Computed values

r²SCAN gives Ti on Si's site at the Si core of the Lomer edge dislocation in SiC in F-43m (Burgers vector 1/2⟨110⟩, line along ⟨110⟩, glide plane (001), core structure: 5/7 ring, one defect per 12.3 Å of line) (remark: this method missed its lab check in Si; the crystal between the cell's cores is strongly sheared) a dislocation binding energy of the defect with charge 0, positive if attractive of 1.27 eV.